First-principles data

Task: estimate the PBE0-D3(BJ) on r²SCAN+rVV10 geometries result for one triplet O2 molecule in amorphous GeS2 (at one cell's bottleneck, centred 2.62 Å from the nearest atom of the undisturbed glass, closest contact O to S 2.84 Å) (remark: not checked against measurements; a learned potential made the glass; the search can miss sites where the gas takes an electron or reacts; the top is approximate, as no saddle converged).
Answer: bottleneck energy of the easiest permeation path through the glass, relative to the permeant in vacuum 0.31 eV and diffusion barrier (highest point on the lowest-barrier path through the glass, relative to the lowest-energy site) 0.53 eV

Q: What does HSE06 + one-dimensional multiphonon theory give for Ca on the Hf site adjacent to a vacancy on the O sublattice in baddeleyite-type HfO₂ (O sublattice position coordinated by 3 Hf atoms, mean separation 2.08 Å, total spin magnetization 0 μB (charge state +2), 1 μB (charge state +1), metastable state of the +1 defect) (remark: one charge is never the lowest (negative U); from an extrapolated curve; other routes probably dominate; such values missed their lab check badly, and real capture can be far faster)?
A: The direct multiphonon electron capture cross-section at 300 K, charge state +2 is 4.2e-15 cm², the direct multiphonon electron capture cross-section at 150 K, charge state +2 is 3.6e-15 cm², the direct multiphonon electron capture cross-section at 450 K, charge state +2 is 5.4e-15 cm², the Cn (300 K, direct multiphonon capture, defect charge q = +2 before capture) is 3.9e-08 cm³/s and the local Arrhenius activation energy of the electron-capture cross-section σn at about 300 K, trap charge +2 before capture is 0.01 eV.

Task: estimate the DFT-r2SCAN result for a Zn atom (bonded to 4 O; 2.84 Å from the defect) at an O vacancy holding one H (charge +1; as H on metal; the missing O was bonded to 1 Ga and 2 Zn; nearest metals Zn at 1.7 Å, Zn at 1.9 Å, Ga at 2.4 Å, Zn at 2.8 Å and Zn at 2.8 Å) in amorphous gallium-zinc oxide (1:5 Ga:Zn) (remark: not checked against measurements; a learned potential made the glass; without the cell's charged background, about 0.2 eV higher per unit of positive charge; with the core hole its sign may differ).
Answer: Zn 1s XPS binding energy shift (initial-state approximation) referenced to the mean of all Zn sites in the defect-free film 0.08 eV and change in the atom's initial-state Zn 1s binding energy on introducing the defect 0.18 eV

Task: estimate the DFT (LDA) result for a bilayer of GaSe-type In2SSe (S-In-In-Se from the bottom) on InSe in AbbA CbbC stacking (stacking sequence read from the bottom up, capital letters denote anions, lattice-matched by strain) (remark: not checked against measurements).
Answer: energy relative to AbbA BaaB stacking -6.70 meV per unit cell, vertical distance between the nearest atomic planes of adjacent layers 2.741 angstrom, electrostatic potential difference (vacuum above minus vacuum below) 131.4 mV, interlayer shear phonon frequency with the layers treated as rigid 16.9 1/cm and rigid-layer breathing mode frequency 23.8 1/cm

Q: What does r²SCAN on HSE06 geometries give for Tc on Zr's site in monoclinic ZrO2 (P21/c) (charge +2, spin 1/2, about C1 symmetry, nucleus: O with 1 Tc at 1.86 Å and 2 Zr at 2.26 to 2.29 Å, 1.86 Å from the atom with the most spin)?
A: The electric quadrupole interaction constant eQV_zz/h of O-17 is -4.75 MHz and the ∫(ρ↑ − ρ↓) dV over the atom's Voronoi cell is 0.054 electrons.

Task: estimate the LC-ωPBE-D3(BJ)/SMD//B3LYP-D4 with no outer waters result for the aqueous conversion of [Cd(C6H5O2)(H2O)4]⁺ (distorted octahedral, singlet, ligand bound by 1 phenolic O and 1 phenolic OH, protonated at coordinated phenolic O) to [Cd(C6H5O2)(H2O)3]⁺ (trigonal bipyramidal, singlet, ligand bound by 1 phenolic O and 1 phenolic OH, protonated at coordinated phenolic O) (balanced by liquid water; ligand, in any protonation state: catecholate) (remark: not checked against measurements).
Answer: change in standard Gibbs free energy at 25 °C 4.7 kJ/mol

Q: What does PW6B95-D3(BJ)//ωB97X-D3(BJ) give for the gas-phase abstraction Cu(P(CH3)3)Cp + CH3 → Cu(P(CH2)(CH3)2)Cp + CH4 (remark: the same calculation in ωB97M-V missed its lab check on activation energies)?
A: The enthalpy of the doublet transition state relative to the separated reactants at 298 K is 39.1 kJ/mol.

Q: What does transition-state theory on r²SCAN+rVV10 give for Ag_1 on clean ZrN(100) (remark: this method missed its lab check on barriers; the program warned about an electronic state; only a scale, as the barrier is under 3 kT)?
A: The hopping rate per path in the easiest direction at 100 °C is 1.1e+11 s⁻¹, the hopping rate per path in the easiest direction at 250 °C is 2.4e+11 s⁻¹ and the hopping rate per path in the easiest direction at 400 °C is 3.6e+11 s⁻¹.